an adatom of N on free-standing monolayer 2H-WS2 | r2SCAN+rVV10 (remark: the same atoms are lower as another defect; not checked against measurements) | binding energy of the free neutral atom to the sheet (positive if bound) 0.92 eV
Ag adatom on free-standing monolayer 2H-MoS2 | r2SCAN+rVV10 (remark: not checked against measurements) | binding energy of the free neutral atom to the sheet (positive if bound) 0.87 eV
carbon ad-atom on a free-standing InSe sheet one layer thick | hybrid DFT (HSE06) (remark: the same atoms are lower as another defect; not checked against measurements) | binding energy of the free neutral atom to the sheet (positive if bound) 1.91 eV